First-principles data

| Compound | Symmetry | System | Method | Remark | Result |
|---|---|---|---|---|---|
| NH₂/H-terminated Si(100)-(2×1) (one of each per dimer, all NH₂ on the same side of the dimer row) | - | reaction N-H* + SiH3(NiPr2) → N-SiH3* + HNiPr2 (first ligand exchange), calculated in a cell of 1.18 square nanometers | r2SCAN+rVV10 | not checked against measurements | pre-reaction adsorption energy (negative = energetically favorable) -0.44 eV; overall reaction energy ΔE (isolated reactants → isolated products) -0.29 eV; energy of the separated products relative to the separated reactants for the best site identified -0.37 eV; energy of reaction with all products still adsorbed, relative to the isolated reactants -0.86 eV; desorption energy of the gas-phase product 0.57 eV |
| wurtzite ZnO | P6₃mc, #186 | Zn-site Li next to Zn-site Mg, charge 0, spin 1/2, about Cs symmetry, nucleus: O with 3 Zn at 2.01 to 2.02 Å, with the most spin | DD-PBE0 on HSE06 geometries | - | isotropic ¹⁷O HFCC -43.9 MHz; anisotropic part b of the ¹⁷O hyperfine interaction (A∥ = a_iso + 2b) -108 MHz; ¹⁷O NQCC -11.4 MHz; site spin magnetisation (Voronoi-cell integration) 0.718 electrons |
| Fd-3m Ge_(1−x)Mg_x with x = 0.781% (3.4×10²⁰ substitutional Mg atoms per cm³) | - | periodic charge-neutral doping, pristine r2SCAN lattice constants, SOC not included, using the L-valley conduction band edge | TASK on r2SCAN geometries | the same calculation in HSE06 missed its lab check | blue shift of the absorption edge of the undoped host at the same hole concentration in jellium 0.668 eV; conductivity effective mass of the undoped host with an equal hole concentration in jellium 0.268 m₀; unscreened Drude plasma frequency of the pure host with equivalent jellium-compensated hole doping 1.87 eV |
| tetragonal PbTiO₃ | P4mm, #99 | Ti-site Ca | r2SCAN with HSE06 band edges | the host's gap is unsure; the carriers probably lie mostly on the host's atoms | charge-state transition level (0/2-) referenced to the VBM 0.30 eV; charge-state transition level (0/2-) under the CBM 2.75 eV |
| nickel silicide NiSi | Pnma, #62 | MnP-type, b < a < c, uniaxial strain perpendicular to (001), transverse lattice vectors fixed | r²SCAN | - | stored elastic energy at 1.2% elongation 1.3 meV/atom; stored elastic energy at 3% elongation 8.0 meV/atom; stored elastic energy at 6% elongation 30.1 meV/atom; stored elastic energy at 9% elongation 63.1 meV/atom |
| pre-reactive complex in the gas-phase reaction of HfI₄ with (CH₃)₃CNH₂ forming Hf((CH₃)₃CNH)I3 and HI | - | singlet spin state | ωB97X-D3(BJ) | - | r(H–I) for the bond made in the reaction 2.78 Å; Mayer bond order (MBO) of the H–I bond created during the reaction 0.02 |
| alpha-quartz SiO₂ | - | O-site N next to O-site S, charge 0, spin 1/2, about C1 symmetry, nucleus: S with 2 Si at 2.09 Å, part of the defect, 2.78 Å from the atom with the most spin | PBEsol on HSE06 geometries | the isotropic part lacks core polarization | A_iso(³³S) 29.5 MHz; ³³S anisotropic hf interaction constant b (A_parallel = a_iso + 2b) 24.2 MHz |
| the aqueous cleavage of the Si-N bond of Si(NH2)2(OH)-NHSiH3 (a cluster model of silicon nitride) by H3PO4 | - | 4 further explicit waters, etchant at 1 mol/L, associative path | PBE0-D3(BJ)/SMD//B3LYP-D4 | this method missed its lab check | ΔG(separated reactants → reactant complex) at 25 °C -12.0 kJ/mol; ΔG(INT1, adduct) at 25 °C relative to separated reactants -41.1 kJ/mol; ΔG(TS2, 3 H transfers) vs. separated reactants at 25 °C -32.4 kJ/mol; ΔG(IM2) relative to isolated reactants (adduct, T = 25 °C) -66.5 kJ/mol; TS3 free energy referenced to the free reactants (Si-O bond making, 25 °C) -30.6 kJ/mol; Gibbs energy ΔG at 25 °C of the third intermediate (an adduct) referenced to infinitely separated reactants -32.2 kJ/mol |
| α-quartz GeO₂ | P3₁21, #152 | O vacancy next to a H interstitial defect, charge +1, C1 symmetry, local vibrational mode: the 2nd highest of 4, a bend or wag of H across its bond to O | PBEsol at r2SCAN's lattice | - | harmonic vibrational wavenumber 1249 cm^-1 |
| the reaction Cu(P(CH3)3)(acac)* → Cu(CH3C(O)CHC(CH2)O)(P(CH3)3)* + H* on Al-terminated θ-CuAl2(001) precovered with 2.7 CH3CH(CH2)CH3 per nm² | - | 1.83 nm² cell, acac: acetylacetonate | optB88-vdW//rev-vdW-DF2 | the same calculation in rev-vdW-DF2 missed its lab check on clean surfaces' barriers; the surface itself rearranges; the layer rearranges into a higher form than its reference, and a lower one may exist; the search may have missed a lower arrangement of the layer | E_TS − E(gas-phase reactant) -2.31 eV; difference in gas-referenced transition-state energy between the covered and clean surfaces (covered − clean) -0.12 eV |
| vanadium aluminum carbide V₂AlC | P6₃/mmc, #194 | one excess Ta atom, in a V site, the original V pushed off it | r²SCAN | - | μ(Ta) 0 μ_B; relaxation volume ΔV_rel 20.5 Å^3; minimum Ta-C distance 2.11 Å; minimum Ta-Al distance 2.74 Å |
| amorphous indium gallium zinc oxide with an atomic ratio of In:Ga:Zn = 2:3:1 | - | H atom (neighbours In at 1.80 Å (which has 5 O), Zn at 1.85 Å (4 O); nearest O at 2.54 and 2.57 Å) at interstitial H (charge -1; as H on metal; nearest metals In at 1.8 Å, Zn at 1.9 Å, Ga at 2.3 Å, In at 2.6 Å and In at 3.5 Å) | LAK on r2SCAN geometries | such values missed their lab check, which had only other elements; a learned potential made the glass; usually not the lowest form at this charge; includes a lasting rearrangement of the glass | electric quadrupole coupling constant C_Q of the ²H nucleus 0.042 MHz; quadrupolar asymmetry parameter η_Q 0.70 |
| vapor-phase conversion of GaF₃ and SiH₂I₂ into GaF₂I and SiH₂FI by exchange of ligands | - | - | transition-state theory with Eckart tunneling on ωB97M-V//ωB97X-D3(BJ) | not checked against measurements; overstated, as the saddle lies below the reactants | log10 of the ratio of reaction rate to collision rate at 100 °C in the high-pressure limit -0.1; log10 of the ratio of reaction rate to collision rate at 200 °C in the high-pressure limit -0.7; log10 of the ratio of reaction rate to collision rate at 300 °C in the high-pressure limit -1.4; log10 of the ratio of reaction rate to collision rate at 400 °C in the high-pressure limit -1.9 |
| Ru(0001) with no preadsorbed species | - | band of the skeletal bend at N bonded to two C and two Ru (mixed with the antisymmetric Ru-N stretch of N bonded to two C and two Ru; the 2nd highest in wavenumber of 3 such; one mode per cell) at the reacting site before the step NMe2* → NMe* + CH3* (earlier: NMe2 is adsorbed alone), cell covering 1.0 square nanometres | GGA-PBEsol | such values missed their lab check in r2SCAN+rVV10 | ω_harm 403 cm^-1 |
| amorphous indium gallium zinc oxide with an atomic ratio of In:Ga:Zn = 1:3:2 | - | O atom (bonded to 1 In, 1 Ga and 2 Zn; 3.16 Å from the defect) at interstitial H (charge -1; as H on metal; nearest metals Ga at 1.6 Å, Zn at 1.8 Å, Ga at 3.1 Å, In at 3.2 Å and Ga at 3.3 Å) | r²SCAN | not checked against measurements; a learned potential made the glass; usually not the lowest form at this charge; without the cell's charged background, about 0.2 eV higher per unit of positive charge; with the core hole its sign may differ | initial-state O 1s core-level shift (CLS) from the mean O binding energy in the defect-free film 0.35 eV; change in the atom's initial-state O 1s binding energy on introducing the defect 0.02 eV |
| amorphous indium gallium zinc oxide with an atomic ratio of In:Ga:Zn = 1:3:6 | - | O atom (bonded to 5 Zn; 2.90 Å from the defect) at an O vacancy (charge 0; the missing O was bonded to 1 Ga and 3 Zn; nearest metals Zn at 1.5 Å, Ga at 1.6 Å, Zn at 2.0 Å, Zn at 2.7 Å and Zn at 3.5 Å) | HSE06 on r2SCAN geometries | such values missed their lab check; a learned potential made the glass | ¹⁷O C_Q 3.85 MHz |
| gaseous FeCl2(CO)3 | - | name: tricarbonyldichloroiron | G0W0@ωB97X-D3(BJ)//ωB97X-D3(BJ) | not checked against measurements; a ground state's spin is unsure | electron binding energy of occupied level 7, numbered downward from the highest with degenerate levels taken together 10.9 eV; electron binding energy of occupied level 8, numbered downward from the highest with degenerate levels taken together 11.1 eV; electron binding energy of occupied level 9, numbered downward from the highest with degenerate levels taken together 11.7 eV; electron binding energy of occupied level 10, numbered downward from the highest with degenerate levels taken together 11.9 eV; electron binding energy of occupied level 11, numbered downward from the highest with degenerate levels taken together 12.1 eV; electron binding energy of occupied level 12, numbered downward from the highest with degenerate levels taken together 12.3 eV |
| free-standing Hf₀.₅Zr₀.₅O₂ slab (parent phase: polar orthorhombic Pca21, orientation: (010), cation layers: 4) | - | polar axis [001], Hf planes alternating with Zr planes, O → 2 F substitution at a coverage of 2 per 27 Å² on each surface | PBEsol on r2SCAN+rVV10 geometries | not checked against measurements; the bare film is only metastable; it may have no barrier to the lower form; only metastable | reaction energy relative to the bare film per O replaced by 2 F, consuming HF and releasing H₂O (negative if favorable) -2.232 eV |
| a-Al₂O₃/a-InGa₃Zn₂O₈ stack | - | In atom (bonded to 6 O at 2.06 to 2.41 Å; 2.3 Å from the defect's centre; 5.4 Å into the amorphous InGa3Zn2O8 from the other interface) at an O vacancy (charge 0; 6.5 Å into the amorphous InGa3Zn2O8 from the interface) in a stack | HSE06 ΔSCF | atoms' shifts narrowly missed their lab check; one small model of the interface | In 3d core-level shift with respect to the mean binding energy in the interior of a-InGa₃Zn₂O₈ without the defect 0.19 eV |
| SiH₂Cl₂(ads) → SiH₂Cl(ads) + Cl(ads) on CoSi₂(111) (Si termination, Co precoverage 5.4 nm⁻²) | - | 1.12 nm² of surface per periodic cell | harmonic transition-state theory on rev-vdW-DF2 | this method missed its lab check on clean surfaces' barriers; an adsorbed state may be short-lived; it may split as it lands; the barrier may be far too high, as the path may not begin at the reactant's lowest pose; the program warned about an electronic state | log10(k_1/s⁻¹), forward step, T = 200 °C -7.4; log10(k_1/s⁻¹), forward step, T = 300 °C -3.9; log10(k_1/s⁻¹), forward step, T = 400 °C -1.4 |
| SrTiO₃-based perovskite alloy with 2 Na on the Sr sublattice and 2 Nb on the Ti sublattice per 8 formula units | - | 1 SQS cell, stress = 0 | GGA-PBEsol | not checked against measurements | ΔE vs. 0.75 SrTiO₃ (perovskite) + 0.25 NaNbO₃ (perovskite) 38.2 meV per formula unit |
| gallium antimonide GaSb | F4̄3m, #216 | relaxed [100] tensile loading at a fixed hydrostatic pressure of −2 GPa, stress and strain measured from equilibrium at that pressure | r²SCAN | - | strain perpendicular to both the pulling direction and [010] at 30% axial extension -4.2 %; strain perpendicular to both the pulling direction and [010] at 32.5% axial extension -4.7 %; strain perpendicular to both the pulling direction and [010] at 35% axial extension -5.8 % |
| wurtzite AlN | P6₃mc, #186 | Al-site Mn, charge 0, spin 2, about C3v symmetry, nucleus: N with 3 Al at 1.86 to 1.89 Å and 1 Mn at 1.99 Å, 1.99 Å from the atom with the most spin, mean of 3 alike | HSE | - | ¹⁴N principal hyperfine coupling constant (smallest in magnitude) 0.39 MHz; ¹⁴N A-tensor eigenvalue of intermediate magnitude 1.93 MHz; A(¹⁴N) principal value (largest in magnitude) 2.91 MHz; core spin-polarisation contribution to the ¹⁴N Fermi contact term -0.49 MHz |
| gaseous Hf(OtBu)3 | - | name: tris(tert-butoxo)hafnium | binary-encounter-Bethe (BEB) theory on G0W0 levels//ωB97X-D3(BJ) | not checked against measurements | σ_max (total electron-impact ionization) 45.9 Å²; electron energy E_max at peak ionization cross section 74 eV |